r²SCAN with HSE06 band edges run on Tb in contact with AlSb(110) (remark: this method failed a lab check: a barrier's change between two contacts on one III–V crystal; this method failed a lab check: a barrier's change between two nitrides or other such compounds on Si or Ge; 4f levels left out) finished: Ec − EF at the interface = 0.69 eV, EF − Ev at the interface = 0.88 eV
r²SCAN+rVV10 with HSE06 band edges run on tetragonal Ni₃P(100)/cubic InP(110) (remark: this method failed a lab check: a barrier's change between two metals on one substrate) finished: Ec − EF at the interface = 0.46 eV, EF − Ev at the interface = 0.92 eV
a dielectric-dependent hybrid + SOC run on KSb₀.₅Nb₀.₅O₃/AgTaO₃ heterojunction grown on LSAT(001) (remark: this method failed a lab check: barrier for electrons) finished: CBO (AgTaO3 relative to KSb0.5Nb0.5O3) = -0.800 eV
r²SCAN+rVV10 run on cubic CdTe(100) grown on orthorhombic Te₂SO₇(010) finished: ideal work of separation (W_sep) = 0.18 J m⁻², minimum distance across the interface d_min = 2.75 Å, dipole-induced potential shift at the interface = 0.32 eV
DFT (r2SCAN) run on crystalline PtTa deposited on ZrO₂, with 7 interfacial O atoms per nm² (remark: a learned potential made the glass) finished: vacuum work function of the separated metal slab = 5.826 eV, unrelaxed W_sep = 3.748 J m⁻²
DFT (r2SCAN) run on Te in place of Ge or Si at the interface of PtSi(110) on Si0.5Ge0.5(111), 1.25×10¹⁴ per cm² (remark: a nearly equal site gives another shift; a lone dopant may differ; an idealized interface; this method failed its lab check) finished: ΔE (substituting for Ge in bulk Si₀.₅Ge₀.₅, relative to the main interface site) = 1.85 eV, relative energy (Si-site substitution in the 6th Si₀.₅Ge₀.₅ atomic layer vs. main interfacial site) = 1.65 eV, energy to move the dopant from the main interface site to the Si site in the third atomic layer of Si₀.₅Ge₀.₅ = 0.71 eV, impurity energy on the Si sublattice in the first atomic plane of Si₀.₅Ge₀.₅, referenced to the principal interfacial site = 0.20 eV, impurity energy on the Ge sublattice in the first atomic plane of Si₀.₅Ge₀.₅, referenced to the principal interfacial site = 0.00 eV, impurity energy on the Si sublattice in the first atomic plane of PtSi, referenced to the principal interfacial site = 0.17 eV
HSE06 + SOC run on GaP0.8125Sb0.1875/In0.0625Ga0.9375As on GaAs(001) finished: CBO (In₀.₀₆₂₅Ga₀.₉₃₇₅As relative to GaP₀.₈₁₂₅Sb₀.₁₈₇₅) = -0.247 eV, VBO (GaP₀.₈₁₂₅Sb₀.₁₈₇₅ relative to In₀.₀₆₂₅Ga₀.₉₃₇₅As) = -0.025 eV, calculated band gap Eg of GaP₀.₈₁₂₅Sb₀.₁₈₇₅ = 1.463 eV, calculated band gap Eg of In₀.₀₆₂₅Ga₀.₉₃₇₅As = 1.191 eV
r²SCAN+rVV10 run on monoclinic InTaO₄(010) grown on monoclinic ZnV₂O₆(001) finished: ideal work of separation (W_sep) = 1.09 J m⁻², minimum distance across the interface d_min = 1.98 Å, dipole-induced potential shift at the interface = -0.74 eV